Calculated properties

A neutral Ir vacancy (VIr) in Ti$_{8}$Mo$_{2}$Ir intermetallic (space group C2/m, monoclinic) (Ir-rich) was studied in DFT (r2SCAN), where its formation energy equals 4.96 eV.

The (10$\bar{1}$0) facet of Gd$_{2}$Tl intermetallic (space group P6$_{3}$/mmc, hexagonal) (top layer 2 Gd, then GdTl) was studied in DFT (r2SCAN), where its WF equals 2.89 eV.